Calculated properties

- Ru(0001) fully covered with fcc-site H, intact adsorbed AlHMe2, coverage 0.99 per nm²: r²SCAN on r²SCAN+rVV10 geometries (remark: a bond of the surface opens) work function of the adsorbate-covered surface 4.97 eV
- Co(0001) (clean surface), intact adsorbed PhSH, coverage 1.19 per nm²: r²SCAN on r²SCAN+rVV10 geometries (remark: at best metastable, as a reacted form is lower) work function of the adsorbate-covered surface 3.44 eV
- bare Ir(111), reacted SiH2(NEt2)2 (split into C8H20N2Si (on Ir) and 2 × H (on Ir)), coverage 0.63 per nm²: r²SCAN on r²SCAN+rVV10 geometries (remark: other products may be lower) work function of the adsorbate-covered surface 4.16 eV
- TiN(100) (clean surface), adsorbed product of the step AlMe2Cl → AlMeCl* + Me*, coverage 0.86 per nm²: r²SCAN on r²SCAN+rVV10 geometries (remark: the program warned about the relaxation's electronic state; the product may have lower forms) work function of the adsorbate-covered surface 3.65 eV